r2SCAN meta-GGA gives MnIrCoPb [F-43m] an E_f of 0.06 eV per atom.
r2SCAN meta-GGA gives In3Ga5Sb5As3 [Pmm2] (+1.5% biaxial strain in the (100) plane) a total energy per atom referenced to zero strain of 4.350 meV/atom and a mean in-plane normal stress in the tension-positive convention of 1.657 GPa.
r2SCAN meta-GGA gives Sr2Bi2Se7 [#74] an E_f of -0.86 eV per atom.
HSE06 hybrid DFT predicts that GaSb [#119] has a calculated bandgap of 0.00 eV. Experimentally, GaSb (phase not stated) has a band gap of 0.7 eV (direct, Γ15v-Γ1c transition).
DFT-LDA gives SnSi5Ge6 [C222] an electron effective mass m* of 0.27 m₀.
r2SCAN meta-GGA predicts that Zr2CdAl [P4/mmm] (on the lattice of Zr2ZnAl) has a mean density of states in a window of roughly ±0.2 eV centred on EF of 0.791 states/eV per atom, an average electron speed at the Fermi level of 3.541 10⁵ m/s, a Voigt–Reuss–Hill shear modulus of 49.97 GPa, an E_VRH of 133.7 GPa, a C11 of 158.4 GPa and a C12 of 118.4 GPa.
SOGGA gives rock-salt YN [Fm-3m] (+0.8% biaxial strain in the (110) plane) a total energy per atom referenced to zero strain of 2.056 meV/atom and a mean in-plane normal stress in the tension-positive convention of 2.999 GPa.
r2SCAN meta-GGA predicts that IrPtNi4Al6 [#107] has a calculated bandgap of 0.00 eV.
r2SCAN meta-GGA predicts that Au4Cu4Ge [I4/mmm] has an E_f of 0.06 eV per atom.
r2SCAN meta-GGA gives KMgIrCl6 [#149] (on the lattice of RbMgIrCl6) a median photon energy hν for optical transitions of 9.561 eV.
GGA-PBEsol gives BaPbTi2O6 [#38] (+1.6% uniaxial strain along [010]) a V/N of 12.6 Å³ per atom.
CHGNet 0.3.0 (machine-learned potential) predicts that MgHg2F6 [#162] has a V/N of 14.8 Å³ per atom.
r2SCAN meta-GGA gives Sc2Cu6Ge [#12] a lattice constant a of 8.535 Å, a lattice parameter b of 5.253 Å, a unit-cell edge length c of 5.835 Å, a crystallographic density Dx of 6.994 g/cm^3, a mean NN distance of 2.446 Å and a β (conventional cell) of 99.18 degrees.
BEEF-vdW gives CuAg3Hg2Si2S8 [#1] an electron effective mass m* of 0.18 m₀.
MACE-MPA-0 (machine-learned potential) predicts that V3W5 [#229] has a V/N of 15.1 Å³ per atom.
HSE06 hybrid DFT gives Ba2Ir2Al7Ga [P2/m] a mean density of states in a window of roughly ±0.4 eV centred on EF of 0.281 states/eV per atom.